Relaxed structures from a DFT study of W substituting for Co at the Σ3 (112)[1-10] symmetric tilt grain boundary in fluorite CoSi2

They can include metastable forms and reference structures, such as a clean host or a free molecule. Learned potentials proposed many of the starting structures, and made any amorphous part.

A slab (65 Co, 132 Si and 1 W atoms), relaxed in r2SCAN with the first 27 atoms held:
198
Lattice="11.276 0 0 0 9.2068 0 0 0 36.63" pbc="T T F"
Si 0.942 2.056 15.955
Si 4.701 2.056 15.955
Si 8.459 2.056 15.955
Co 0.942 4.343 16.138
Co 4.701 4.343 16.138
Co 8.459 4.343 16.138
Si 0.942 6.712 16.061
Si 4.701 6.712 16.061
Si 8.459 6.712 16.061
Si 2.821 5.323 17.182
Si 6.58 5.323 17.182
Si 10.339 5.323 17.182
Co 2.821 7.716 17.198
Co 6.58 7.716 17.198
Co 10.339 7.716 17.198
Si 2.821 0.9 17.333
Si 6.58 0.9 17.333
Si 10.339 0.9 17.333
Si 0.942 2.677 18.299
Si 4.701 2.677 18.299
Si 8.459 2.677 18.299
Co 0.942 4.953 18.475
Co 4.701 4.953 18.475
Co 8.459 4.953 18.475
Si 0.942 7.269 18.515
Si 4.701 7.269 18.515
Si 8.459 7.269 18.515
Si 2.825 7.343 6.143
Co 6.755 4.208 6.441
Co 10.174 4.206 6.442
Si 6.651 6.496 6.473
Si 10.275 6.495 6.473
Si 0.735 4.96 7.275
Si 4.917 4.96 7.279
Co 0.925 7.361 7.298
Co 4.725 7.361 7.296
Co 8.464 7.368 7.404
Si 0.928 0.424 7.509
Si 4.72 0.426 7.508
Si 8.462 0.43 7.498
Si 8.464 5.069 7.502
W 2.825 5.674 8.254
Co 10.338 1.256 8.449
Si 6.586 8.163 8.448
Si 10.34 8.162 8.449
Co 2.824 1.184 8.534
Co 6.587 1.255 8.451
Si 2.822 3.306 8.547
Si 2.826 8.212 8.47
Si 6.61 3.501 8.561
Si 10.313 3.501 8.563
Si 0.819 6.601 9.526
Si 4.83 6.603 9.525
Si 0.92 1.972 9.625
Si 4.729 1.973 9.624
Si 8.462 1.991 9.605
Co 0.924 4.286 9.596
Co 4.724 4.287 9.595
Si 8.462 6.596 9.571
Co 8.462 4.301 9.653
Co 2.825 7.252 10.544
Si 6.587 0.468 10.634
Si 10.335 0.469 10.633
Co 6.59 7.366 10.632
Co 10.335 7.367 10.632
Si 2.824 0.402 10.68
Si 6.583 5.037 10.692
Si 10.342 5.038 10.691
Si 2.824 4.939 10.751
Si 0.965 8.092 11.706
Si 4.684 8.093 11.706
Si 8.463 8.124 11.724
Co 0.949 1.177 11.773
Co 4.698 1.178 11.772
Co 8.462 1.201 11.769
Si 0.926 3.481 11.761
Si 4.717 3.482 11.76
Si 8.459 3.494 11.793
Si 2.821 6.554 12.779
Si 6.579 6.561 12.804
Si 10.338 6.561 12.804
Si 2.823 1.942 12.874
Si 6.58 1.951 12.866
Si 10.343 1.951 12.867
Co 2.822 4.234 12.875
Co 6.576 4.253 12.865
Co 10.344 4.253 12.865
Si 0.94 0.432 13.918
Si 4.702 0.432 13.918
Si 8.459 0.439 13.915
Si 0.945 5.035 13.93
Si 4.7 5.035 13.929
Si 8.461 5.038 13.927
Co 0.953 7.326 13.873
Co 4.69 7.326 13.874
Co 8.46 7.331 13.883
Si 2.822 8.105 14.909
Si 6.575 8.105 14.904
Si 10.345 8.105 14.904
Si 2.821 3.571 15.032
Si 6.58 3.575 15.025
Si 10.338 3.575 15.026
Co 2.821 1.174 15.101
Co 6.579 1.178 15.1
Co 10.339 1.178 15.1
Co 2.821 1.866 19.336
Co 6.58 1.867 19.336
Co 10.338 1.867 19.336
Si 2.821 8.739 19.431
Si 6.579 8.739 19.431
Si 10.338 8.739 19.431
Si 2.821 4.189 19.541
Si 6.58 4.19 19.541
Si 10.338 4.19 19.541
Si 0.942 1.144 20.528
Si 4.7 1.143 20.528
Si 8.459 1.144 20.528
Si 0.942 5.731 20.593
Si 4.7 5.731 20.593
Si 8.459 5.731 20.594
Co 0.941 8.066 20.588
Co 4.7 8.067 20.587
Co 8.459 8.067 20.587
Si 2.821 2.641 21.592
Si 6.58 2.641 21.593
Si 10.339 2.641 21.593
Co 2.82 4.959 21.674
Co 6.579 4.96 21.675
Co 10.338 4.96 21.675
Si 2.821 7.265 21.681
Si 6.579 7.265 21.681
Si 10.338 7.265 21.681
Co 0.942 1.895 22.688
Co 4.7 1.895 22.687
Co 8.459 1.895 22.687
Si 0.94 4.188 22.744
Si 4.699 4.188 22.744
Si 8.457 4.188 22.744
Si 0.942 8.803 22.758
Si 4.7 8.803 22.757
Si 8.459 8.803 22.757
Si 2.82 1.136 23.799
Si 6.578 1.136 23.799
Si 10.337 1.136 23.799
Si 2.822 5.726 23.842
Si 6.581 5.726 23.842
Si 10.34 5.726 23.842
Co 2.82 8.037 23.847
Co 6.579 8.037 23.847
Co 10.338 8.037 23.847
Si 0.943 2.648 24.879
Si 4.702 2.648 24.879
Si 8.46 2.648 24.879
Co 0.944 4.943 24.911
Co 4.702 4.943 24.911
Co 8.461 4.943 24.911
Si 0.941 7.244 24.913
Si 4.699 7.244 24.913
Si 8.458 7.244 24.913
Co 2.822 1.878 25.983
Co 6.581 1.878 25.983
Co 10.339 1.878 25.983
Si 2.822 4.188 26.006
Si 6.581 4.188 26.006
Si 10.34 4.188 26.006
Si 2.82 8.781 26.012
Si 6.579 8.781 26.012
Si 10.338 8.781 26.012
Si 0.942 1.128 27.055
Si 4.7 1.128 27.055
Si 8.459 1.128 27.055
Si 0.945 5.704 27.058
Si 4.703 5.704 27.058
Si 8.462 5.704 27.058
Co 0.939 8.006 27.099
Co 4.698 8.006 27.099
Co 8.456 8.006 27.099
Si 2.824 2.669 28.142
Si 6.583 2.669 28.142
Si 10.341 2.669 28.142
Co 2.824 4.975 28.184
Co 6.583 4.975 28.184
Co 10.341 4.975 28.184
Si 2.818 7.217 28.188
Si 6.577 7.217 28.188
Si 10.335 7.217 28.188
Si 0.944 4.126 29.139
Si 4.703 4.126 29.139
Si 8.462 4.126 29.139
Si 0.948 8.839 29.145
Si 4.707 8.839 29.145
Si 8.466 8.839 29.145
Co 0.946 1.859 29.246
Co 4.705 1.859 29.246
Co 8.463 1.859 29.246
Si 2.826 1.094 30.135
Si 6.584 1.095 30.135
Si 10.343 1.095 30.135

A slab (65 Co, 132 Si and 1 W atoms), relaxed in r2SCAN with the first 27 atoms held:
198
Lattice="11.276 0 0 0 9.2068 0 0 0 36.63" pbc="T T F"
Si 0.942 2.056 15.955
Si 4.701 2.056 15.955
Si 8.459 2.056 15.955
Co 0.942 4.343 16.138
Co 4.701 4.343 16.138
Co 8.459 4.343 16.138
Si 0.942 6.712 16.061
Si 4.701 6.712 16.061
Si 8.459 6.712 16.061
Si 2.821 5.323 17.182
Si 6.58 5.323 17.182
Si 10.339 5.323 17.182
Co 2.821 7.716 17.198
Co 6.58 7.716 17.198
Co 10.339 7.716 17.198
Si 2.821 0.9 17.333
Si 6.58 0.9 17.333
Si 10.339 0.9 17.333
Si 0.942 2.677 18.299
Si 4.701 2.677 18.299
Si 8.459 2.677 18.299
Co 0.942 4.953 18.475
Co 4.701 4.953 18.475
Co 8.459 4.953 18.475
Si 0.942 7.269 18.515
Si 4.701 7.269 18.515
Si 8.459 7.269 18.515
Co 10.319 4.217 6.421
Co 6.554 4.217 6.475
Si 6.614 6.468 6.525
Si 10.307 6.459 6.52
Si 2.884 6.617 6.48
Si 1.007 5.084 7.196
Si 0.961 0.226 7.286
W 0.887 2.659 7.407
Si 4.733 5.039 7.434
Si 8.428 4.982 7.426
Co 0.963 7.257 7.378
Co 4.724 7.31 7.403
Co 8.477 7.298 7.429
Si 8.442 0.346 7.543
Si 4.739 0.358 7.532
Co 2.822 1.194 8.408
Co 10.356 1.203 8.419
Si 2.992 3.502 8.377
Co 6.588 1.224 8.467
Si 10.152 3.524 8.537
Si 2.836 8.109 8.502
Si 6.589 8.108 8.503
Si 10.354 8.101 8.485
Si 6.585 3.472 8.572
Co 0.955 4.207 9.463
Si 4.691 1.937 9.592
Si 8.467 1.931 9.603
Co 4.67 4.262 9.6
Si 0.949 6.524 9.565
Si 4.708 6.564 9.578
Si 8.456 6.557 9.589
Si 0.963 1.846 9.702
Co 8.436 4.265 9.655
Si 2.85 0.418 10.636
Si 6.581 0.442 10.645
Si 10.322 0.417 10.64
Co 2.812 7.32 10.643
Co 10.363 7.319 10.634
Si 2.782 5.011 10.66
Si 6.553 5.026 10.685
Si 10.378 5.014 10.658
Co 6.577 7.333 10.657
Si 0.946 3.515 11.724
Si 0.948 8.092 11.733
Si 4.696 8.097 11.728
Si 8.468 8.092 11.72
Co 0.946 1.188 11.77
Co 4.699 1.187 11.764
Co 8.469 1.183 11.769
Si 4.701 3.487 11.768
Si 8.447 3.482 11.795
Co 2.811 4.243 12.844
Co 10.353 4.244 12.84
Si 2.821 6.547 12.809
Si 6.579 6.545 12.819
Si 10.338 6.549 12.808
Si 2.827 1.948 12.872
Si 6.581 1.945 12.86
Si 10.34 1.947 12.87
Co 6.569 4.244 12.868
Si 0.943 0.432 13.919
Si 4.701 0.433 13.913
Si 8.46 0.43 13.916
Si 0.945 5.035 13.923
Si 4.689 5.033 13.922
Si 8.464 5.029 13.919
Co 0.941 7.326 13.891
Co 4.7 7.327 13.89
Co 8.461 7.323 13.888
Si 2.821 8.104 14.908
Si 6.581 8.107 14.91
Si 10.339 8.104 14.909
Si 2.82 3.574 15.018
Si 6.579 3.574 15.028
Si 10.34 3.575 15.016
Co 2.821 1.175 15.101
Co 6.581 1.179 15.097
Co 10.34 1.177 15.1
Co 2.821 1.868 19.336
Co 6.58 1.869 19.337
Co 10.339 1.868 19.336
Si 2.822 8.74 19.431
Si 6.58 8.741 19.431
Si 10.339 8.74 19.431
Si 2.821 4.192 19.541
Si 6.58 4.192 19.542
Si 10.338 4.192 19.541
Si 0.942 1.146 20.529
Si 4.7 1.147 20.528
Si 8.46 1.147 20.528
Si 0.942 5.733 20.593
Si 4.701 5.733 20.593
Si 8.459 5.733 20.593
Co 0.942 8.069 20.587
Co 4.7 8.069 20.587
Co 8.459 8.069 20.587
Si 2.822 2.644 21.592
Si 6.581 2.644 21.592
Si 10.339 2.644 21.592
Co 2.821 4.963 21.675
Co 6.58 4.963 21.676
Co 10.338 4.963 21.675
Si 2.821 7.268 21.682
Si 6.579 7.268 21.681
Si 10.338 7.268 21.681
Co 0.942 1.899 22.688
Co 4.701 1.899 22.688
Co 8.46 1.899 22.688
Si 0.941 4.192 22.744
Si 4.699 4.192 22.744
Si 8.458 4.192 22.744
Si 0.942 8.807 22.757
Si 4.701 8.808 22.757
Si 8.46 8.808 22.757
Si 2.82 1.141 23.799
Si 6.579 1.141 23.799
Si 10.337 1.141 23.799
Si 2.824 5.732 23.842
Si 6.582 5.732 23.842
Si 10.341 5.731 23.842
Co 2.821 8.042 23.847
Co 6.58 8.042 23.847
Co 10.338 8.042 23.847
Si 0.944 2.654 24.879
Si 4.702 2.654 24.879
Si 8.461 2.654 24.879
Co 0.945 4.949 24.911
Co 4.703 4.949 24.911
Co 8.462 4.949 24.911
Si 0.942 7.25 24.913
Si 4.7 7.251 24.913
Si 8.459 7.251 24.913
Co 2.823 1.885 25.983
Co 6.582 1.885 25.983
Co 10.34 1.885 25.983
Si 2.823 4.194 26.006
Si 6.582 4.194 26.006
Si 10.34 4.194 26.006
Si 2.821 8.788 26.012
Si 6.58 8.788 26.012
Si 10.339 8.788 26.012
Si 0.943 1.135 27.055
Si 4.701 1.135 27.055
Si 8.46 1.135 27.055
Si 0.946 5.712 27.058
Si 4.705 5.712 27.058
Si 8.463 5.712 27.058
Co 0.94 8.013 27.099
Co 4.699 8.013 27.099
Co 8.457 8.013 27.099
Si 2.825 2.676 28.142
Si 6.584 2.676 28.142
Si 10.343 2.676 28.142
Co 2.825 4.983 28.183
Co 6.584 4.983 28.183
Co 10.343 4.983 28.183
Si 2.819 7.224 28.188
Si 6.578 7.224 28.188
Si 10.336 7.224 28.188
Si 0.946 4.134 29.139
Si 4.704 4.134 29.139
Si 8.463 4.134 29.139
Si 0.949 8.847 29.145
Si 4.708 8.847 29.146
Si 8.467 8.847 29.146
Co 0.947 1.867 29.246
Co 4.706 1.867 29.246
Co 8.464 1.867 29.246
Si 2.827 1.102 30.135
Si 6.586 1.102 30.135
Si 10.344 1.102 30.135

A slab (65 Co, 132 Si and 1 W atoms), relaxed in r2SCAN with the first 27 atoms held:
198
Lattice="11.276 0 0 0 9.2068 0 0 0 36.63" pbc="T T F"
Si 0.942 2.056 15.955
Si 4.701 2.056 15.955
Si 8.459 2.056 15.955
Co 0.942 4.343 16.138
Co 4.701 4.343 16.138
Co 8.459 4.343 16.138
Si 0.942 6.712 16.061
Si 4.701 6.712 16.061
Si 8.459 6.712 16.061
Si 2.821 5.323 17.182
Si 6.58 5.323 17.182
Si 10.339 5.323 17.182
Co 2.821 7.716 17.198
Co 6.58 7.716 17.198
Co 10.339 7.716 17.198
Si 2.821 0.9 17.333
Si 6.58 0.9 17.333
Si 10.339 0.9 17.333
Si 0.942 2.677 18.299
Si 4.701 2.677 18.299
Si 8.459 2.677 18.299
Co 0.942 4.953 18.475
Co 4.701 4.953 18.475
Co 8.459 4.953 18.475
Si 0.942 7.269 18.515
Si 4.701 7.269 18.515
Si 8.459 7.269 18.515
Co 2.831 4.14 6.496
Co 6.59 4.14 6.496
Co 10.348 4.14 6.496
Si 2.828 6.376 6.549
Si 6.587 6.376 6.549
Si 10.346 6.376 6.549
Si 0.951 4.948 7.436
Si 4.709 4.948 7.436
Si 8.468 4.948 7.436
Co 0.949 7.261 7.413
Co 4.707 7.261 7.413
Co 8.466 7.261 7.413
Si 0.946 0.347 7.507
Si 4.704 0.347 7.507
Si 8.463 0.347 7.507
Co 2.826 1.195 8.455
Co 6.585 1.195 8.455
Co 10.343 1.195 8.455
Si 2.828 8.094 8.473
Si 6.587 8.094 8.473
Si 10.345 8.094 8.473
Si 2.823 3.445 8.588
Si 6.582 3.445 8.588
Si 10.341 3.445 8.588
Si 0.947 1.936 9.591
Si 4.706 1.936 9.591
Si 8.464 1.936 9.591
Co 0.946 4.243 9.637
Co 4.704 4.243 9.637
Co 8.463 4.243 9.637
Si 0.945 6.535 9.575
Si 4.704 6.535 9.575
Si 8.463 6.535 9.575
Si 2.824 0.433 10.635
Si 6.583 0.433 10.634
Si 10.342 0.433 10.634
Co 2.825 7.326 10.639
Co 6.584 7.326 10.639
Co 10.342 7.326 10.639
Si 2.826 5.024 10.681
Si 6.585 5.024 10.681
Si 10.343 5.024 10.681
Si 0.946 8.099 11.716
Si 4.705 8.099 11.716
Si 8.463 8.098 11.717
Co 0.945 1.179 11.766
Co 4.704 1.179 11.766
Co 8.463 1.179 11.766
Si 0.942 3.474 11.793
Si 4.701 3.474 11.793
Si 8.459 3.474 11.793
Si 2.821 6.551 12.813
Si 6.58 6.552 12.813
Si 10.338 6.552 12.813
Si 2.824 1.944 12.858
Si 6.583 1.944 12.858
Si 10.341 1.944 12.858
Co 2.822 4.245 12.864
Co 6.581 4.245 12.864
Co 10.339 4.245 12.865
Si 0.942 0.433 13.914
Si 4.701 0.433 13.914
Si 8.459 0.433 13.914
Si 0.943 5.035 13.927
Si 4.702 5.035 13.926
Si 8.46 5.035 13.926
Co 0.942 7.329 13.888
Co 4.701 7.329 13.887
Co 8.46 7.328 13.888
Si 2.823 8.108 14.91
Si 6.581 8.107 14.909
Si 10.34 8.108 14.909
Si 2.821 3.575 15.026
Si 6.58 3.575 15.026
Si 10.338 3.575 15.026
Co 2.822 1.181 15.096
Co 6.58 1.181 15.097
Co 10.339 1.181 15.097
Co 2.822 1.866 19.336
Co 6.579 1.868 19.341
Co 10.34 1.868 19.337
Si 2.821 8.741 19.43
Si 6.58 8.742 19.43
Si 10.338 8.742 19.432
Si 2.822 4.187 19.538
Si 6.58 4.191 19.54
Si 10.338 4.19 19.538
Si 0.943 1.146 20.535
Si 4.699 1.147 20.538
Si 8.461 1.147 20.531
Si 0.943 5.731 20.595
Si 4.702 5.732 20.593
Si 8.46 5.733 20.595
Co 0.94 8.067 20.585
Co 4.701 8.069 20.584
Co 8.457 8.069 20.584
Si 2.822 2.638 21.59
Si 6.581 2.642 21.599
Si 10.349 2.64 21.593
Co 2.822 4.951 21.673
Co 6.579 4.96 21.674
Co 10.342 4.956 21.671
Si 2.82 7.257 21.66
Si 6.579 7.267 21.68
Si 10.335 7.266 21.678
Co 0.949 1.893 22.706
Co 4.696 1.901 22.708
Co 8.471 1.901 22.694
Si 0.942 4.191 22.743
Si 4.703 4.194 22.745
Si 8.461 4.196 22.739
Si 0.932 8.799 22.756
Si 4.705 8.805 22.753
Si 8.456 8.81 22.752
Si 2.826 1.133 23.817
Si 6.588 1.145 23.802
Si 10.338 1.142 23.818
Si 2.823 5.724 23.83
Si 6.585 5.734 23.836
Si 10.35 5.729 23.832
Co 2.819 8.022 23.814
Co 10.32 8.037 23.847
Co 6.582 8.044 23.85
Si 0.961 2.647 24.882
Si 4.713 2.653 24.894
Si 8.488 2.667 24.872
Co 0.951 4.939 24.921
Co 4.7 4.958 24.914
Co 8.471 4.965 24.903
Si 0.93 7.247 24.903
Si 4.705 7.259 24.917
Si 8.449 7.258 24.933
Si 2.814 8.739 25.931
Co 6.63 1.909 25.981
Co 10.344 1.889 26.037
Si 2.834 4.176 25.983
Si 6.59 4.218 25.993
Si 10.333 4.198 26.001
Si 6.59 8.79 26.002
Si 10.299 8.768 25.998
Co 2.838 1.827 26.055
Si 0.881 1.101 26.939
Si 4.814 1.166 27.029
Si 0.941 5.726 27.046
Si 8.467 1.151 27.084
Si 4.707 5.747 27.055
Si 8.482 5.699 27.056
Co 0.92 8.046 27.075
Co 4.675 8.083 27.097
Co 8.442 8.017 27.177
Si 6.627 2.703 28.136
Si 2.961 2.79 28.122
Si 10.347 7.164 28.111
Si 10.356 2.648 28.199
Co 10.349 4.922 28.188
Co 2.83 4.956 28.175
Co 6.604 5.012 28.16
Si 2.81 7.118 28.152
Si 6.51 7.236 28.195
W 2.706 0.333 28.497
Si 4.779 4.203 29.119
Si 8.436 4.169 29.125
Si 8.212 8.925 29.14
Co 4.76 1.948 29.187
Si 0.957 4.289 29.182
Co 8.519 1.88 29.334
Si 0.539 8.656 29.345
Si 5.023 8.892 29.28
Si 1.102 1.93 29.643
Si 10.329 1.059 30.329
Si 6.576 1.398 30.291

A slab (66 Co and 132 Si atoms), relaxed in r2SCAN with the first 27 atoms held:
198
Lattice="11.276 0 0 0 9.2068 0 0 0 36.63" pbc="T T F"
Si 0.942 2.056 15.955
Si 4.701 2.056 15.955
Si 8.459 2.056 15.955
Co 0.942 4.343 16.138
Co 4.701 4.343 16.138
Co 8.459 4.343 16.138
Si 0.942 6.712 16.061
Si 4.701 6.712 16.061
Si 8.459 6.712 16.061
Si 2.821 5.323 17.182
Si 6.58 5.323 17.182
Si 10.339 5.323 17.182
Co 2.821 7.716 17.198
Co 6.58 7.716 17.198
Co 10.339 7.716 17.198
Si 2.821 0.9 17.333
Si 6.58 0.9 17.333
Si 10.339 0.9 17.333
Si 0.942 2.677 18.299
Si 4.701 2.677 18.299
Si 8.459 2.677 18.299
Co 0.942 4.953 18.475
Co 4.701 4.953 18.475
Co 8.459 4.953 18.475
Si 0.942 7.269 18.515
Si 4.701 7.269 18.515
Si 8.459 7.269 18.515
Co 2.831 4.141 6.496
Co 6.59 4.141 6.496
Co 10.349 4.141 6.496
Si 2.829 6.376 6.549
Si 6.587 6.376 6.549
Si 10.346 6.376 6.549
Si 0.951 4.948 7.436
Si 4.71 4.948 7.436
Si 8.468 4.948 7.436
Co 0.949 7.261 7.412
Co 4.708 7.261 7.412
Co 8.466 7.262 7.412
Si 0.946 0.347 7.507
Si 4.705 0.347 7.507
Si 8.463 0.347 7.507
Co 2.826 1.195 8.455
Co 6.585 1.195 8.455
Co 10.344 1.195 8.455
Si 2.829 8.094 8.473
Si 6.587 8.094 8.473
Si 10.346 8.094 8.473
Si 2.823 3.445 8.587
Si 6.582 3.445 8.587
Si 10.341 3.445 8.587
Si 0.947 1.936 9.59
Si 4.706 1.936 9.59
Si 8.464 1.936 9.59
Co 0.946 4.243 9.637
Co 4.705 4.243 9.636
Co 8.463 4.243 9.636
Si 0.945 6.535 9.575
Si 4.704 6.535 9.575
Si 8.463 6.536 9.575
Si 2.825 0.433 10.634
Si 6.583 0.433 10.634
Si 10.342 0.433 10.634
Co 2.825 7.326 10.639
Co 6.584 7.326 10.638
Co 10.343 7.326 10.638
Si 2.826 5.024 10.681
Si 6.585 5.024 10.681
Si 10.343 5.024 10.681
Si 0.946 8.099 11.716
Si 4.705 8.099 11.716
Si 8.463 8.099 11.716
Co 0.945 1.179 11.765
Co 4.704 1.179 11.765
Co 8.463 1.179 11.765
Si 0.942 3.474 11.793
Si 4.701 3.475 11.793
Si 8.46 3.475 11.793
Si 2.821 6.552 12.813
Si 6.58 6.552 12.812
Si 10.338 6.552 12.812
Si 2.824 1.944 12.858
Si 6.583 1.944 12.858
Si 10.341 1.944 12.858
Co 2.822 4.245 12.864
Co 6.581 4.245 12.864
Co 10.339 4.245 12.864
Si 0.942 0.433 13.914
Si 4.701 0.433 13.914
Si 8.459 0.433 13.914
Si 0.943 5.035 13.926
Si 4.702 5.035 13.926
Si 8.46 5.035 13.926
Co 0.942 7.328 13.888
Co 4.701 7.329 13.887
Co 8.46 7.329 13.888
Si 2.823 8.108 14.91
Si 6.581 8.108 14.909
Si 10.34 8.108 14.91
Si 2.821 3.575 15.026
Si 6.58 3.575 15.026
Si 10.338 3.575 15.026
Co 2.822 1.181 15.096
Co 6.58 1.181 15.097
Co 10.339 1.181 15.096
Co 2.822 1.868 19.336
Co 6.58 1.869 19.339
Co 10.338 1.867 19.336
Si 2.823 8.742 19.429
Si 6.581 8.742 19.43
Si 10.336 8.741 19.432
Si 2.822 4.19 19.539
Si 6.58 4.193 19.544
Si 10.338 4.19 19.54
Si 0.942 1.147 20.53
Si 4.701 1.149 20.537
Si 8.459 1.145 20.528
Si 0.943 5.73 20.597
Si 4.704 5.733 20.594
Si 8.461 5.731 20.595
Co 0.94 8.068 20.582
Co 4.704 8.072 20.582
Co 8.456 8.067 20.588
Si 2.824 2.641 21.59
Si 6.581 2.644 21.595
Si 10.345 2.64 21.59
Co 2.824 4.952 21.676
Co 6.581 4.962 21.68
Co 10.342 4.955 21.676
Si 2.822 7.256 21.656
Si 6.577 7.269 21.687
Si 10.337 7.262 21.675
Co 0.948 1.898 22.696
Co 4.699 1.904 22.705
Co 8.466 1.897 22.686
Si 8.46 4.192 22.745
Si 4.701 8.809 22.749
Si 0.946 4.197 22.751
Si 4.703 4.201 22.755
Si 0.936 8.804 22.754
Si 8.451 8.803 22.76
Si 2.825 1.137 23.803
Si 6.586 1.142 23.803
Si 10.337 1.137 23.806
Si 2.825 5.73 23.835
Si 6.587 5.731 23.844
Si 10.349 5.728 23.837
Co 2.82 8.026 23.806
Co 10.332 8.032 23.84
Co 6.564 8.041 23.86
Si 0.953 2.659 24.872
Si 4.719 2.662 24.889
Si 8.477 2.659 24.871
Co 0.952 4.954 24.932
Co 4.705 4.961 24.927
Co 8.476 4.956 24.915
Si 8.451 7.248 24.905
Si 0.937 7.258 24.918
Si 4.687 7.26 24.929
Si 2.799 8.762 25.921
Co 2.837 1.859 26.024
Co 6.624 1.896 25.984
Co 10.336 1.887 25.998
Si 2.833 4.207 26.009
Si 6.593 4.206 26.004
Si 10.341 4.197 26.017
Si 6.553 8.783 26.017
Si 10.312 8.773 25.994
Si 0.895 1.121 26.937
Si 4.779 1.163 27.019
Si 8.47 1.13 27.084
Si 0.954 5.743 27.065
Si 4.698 5.74 27.08
Si 8.493 5.7 27.07
Co 8.435 8.006 27.09
Co 0.944 8.078 27.106
Co 4.588 8.073 27.149
Si 6.627 2.682 28.144
Si 2.978 2.766 28.102
Si 10.329 7.203 28.147
Si 10.397 2.639 28.154
Co 10.374 4.928 28.216
Co 2.836 4.977 28.212
Co 6.601 5.001 28.171
Si 2.748 7.189 28.227
Si 6.541 7.245 28.202
Co 2.65 0.429 28.301
Si 4.764 4.174 29.138
Si 8.445 4.152 29.123
Co 4.749 1.869 29.172
Si 0.984 4.224 29.192
Si 8.392 8.827 29.161
Si 4.91 8.889 29.189
Co 8.568 1.877 29.287
Si 0.845 8.463 29.433
Si 1.134 1.803 29.494
Si 10.362 0.844 30.195
Si 6.623 1.242 30.207
